DFT results

With r2SCAN, we obtain for a (101)-oriented surface of ZrTa5Nb4 in P4/mmm (9.7 Å thin film) a surface energy of 2.39 J m-2.
With PET-OMat-S (machine-learned potential), we obtain for Zr4RuPt3Ge4 in Pm an atomic volume of 17.3 A^3/atom.
Calculations on the point defect In(Pb) (site 1 of 6) in Pb6SSe2Te3 in P3m1 (on 1 of 18 sublattice sites) with PBEsol (remark: doubtful) yield an energy of substitution of 0.59 eV.
With PBEsol, we obtain for a (111)-oriented surface of Mn8N in Fm-3m (12.4 Å thin film) (remark: doubtful) a surface energy of 3.17 J m-2.
With PET-OMat-S (machine-learned potential), we obtain for Y4Co4InGa in P4/m an atomic volume of 19.3 A^3/atom.
With LDA, we obtain for Ca2RuH6 in Fm-3m (remark: doubtful: it includes the strain energy of another functional's geometry) a ΔE_f of -0.87 eV atom⁻¹.
Calculations on a (101)-oriented surface of Sc3RhCo2 in P4/mmm (8.9 Å thin film) with PBEsol yield an E_vac − E_F of 3.50 eV.
With SG4, we obtain for a (010)-oriented surface of Sr2NiGe2 in C2/m (6.4 Å thin film) a calculated E_gap of 0.00 eV.
Calculations on the point defect Ga(Al) in Ag2CuAl in P4mm (on 1 of 8 sublattice sites) with HSE06 yield an energy of substitution of 0.26 eV.
Calculations on the point defect As(Te) in CsNaHgTe2 in C2/m (on 1 of 12 sublattice sites) with r2SCAN yield a total magnetization of the cell of 1 Bohr magnetons and a largest on-site spin moment of 0.429 Bohr magnetons.
With r²SCAN+rVV10+SOC, we obtain for the point defect Pb(Al) (5-fold site) in Ba2MgAl3Ge4 in C222 (on 1 of 9 sublattice sites) (remark: doubtful: it includes the strain energy of another functional's geometry) an energy of substitution of 0.83 eV.
Calculations on the (100) surface of Al5P2Sb3 in Imm2 (8.3 Å film) with r2SCAN yield a surface energy of 0.69 J m-2.